Computed values

Q: What does HSE06 give for a sheet of zirconium tungstate (ZrW2O8)?
A: The calculated width of the largest electronic gap close to E_F is 5.202 eV and the calculated ε(lowest unoccupied) − ε(highest occupied) is 5.202 eV.

Task: estimate the GW (G0W0 from PBEsol) result for a neutral missing Ni atom in InNiZrLi in No. 216 (32-atom simulation cell).
Answer: calculated width of the largest electronic gap close to E_F 0.610 eV and calculated ε(lowest unoccupied) − ε(highest occupied) 0.610 eV

Q: What does r2SCAN give for the (101) SnInHf4 surface in No. 124 (4.3 Å thick layer)?
A: The DOS near E_F (about ±0.2 eV) is 1.266 states/eV per atom.

Task: estimate the PBEsol result for SnAsTe3 in P21/m.
Answer: E_f -0.08 eV per atom

Task: estimate the GAM result for the (001) surface of K2TeSe3 in P21/c (12.5 Å film).
Answer: conduction band minimum below the vacuum level 3.26 eV

Task: estimate the r2SCAN result for Sn substituting for Sc in thortveitite-type Sc2Ge2O7 in C2/m (1 in 6).
Answer: cell spin magnetic moment 1 μB and maximum local spin moment 0.235 μB

Q: What does r2SCAN give for an Ag substitutional on In in In2Cu3PdZr2 in No. 115 (substituted fraction x = 1/8)?
A: The DOS near E_F (about ±0.4 eV) is 0.326 states/eV per atom.

Task: estimate the optB86b-vdW result for the (110) SnCu2S2Se surface in No. 36 (17.3 Å thick layer).
Answer: E_vac − E_VBM 5.07 eV

Task: estimate the r2SCAN result for the (010) AlMnSi surface in No. 62 (9.1 Å thick layer) (remark: doubtful).
Answer: work function φ 4.37 eV

Q: What does r2SCAN give for an Au substitutional on Sn in D019 SnTi3 (substituted fraction x = 1/6)?
A: The energy of substitution is 0.37 eV.

Q: What does HISS give for a neutral Zn antisite on the Mg site in Zn2MgSr5 in No. 69 (32-atom simulation cell)?
A: The DOS near E_F (about ±0.4 eV) is 0.913 states/eV per atom.

Task: estimate the vdW-DF-cx result for a neutral missing Ca atom in Al2Zn4Ca in No. 139 (supercell size: 28 atoms, reference: pure elements).
Answer: E_f 2.37 eV

Q: What does WC give for the (010) MgBaO2 surface in No. 62 (8.7 Å thick layer) (remark: doubtful: it includes the strain energy of another functional's geometry)?
A: The specific surface energy is 1.36 J/m².

Q: What does SCAN+rVV10 give for a neutral P vacancy in GaBPAs in R3m (under -1.2% of biaxial strain in the (0001) plane (on the ordered crystal's own axes), 28-atom cell)?
A: The cell spin magnetic moment is 1 μB and the maximum local spin moment is 0.308 μB.

Task: estimate the r2SCAN result for the (100) surface of K3NiO2 in P42/mnm (6.0 Å film).
Answer: specific surface energy 0.56 J/m²

Task: estimate the r2SCAN result for a W substitutional on Sc in Au4Sc2MgSr in No. 166 (substituted fraction x = 1/8).
Answer: DOS near E_F (about ±0.4 eV) 0.577 states/eV per atom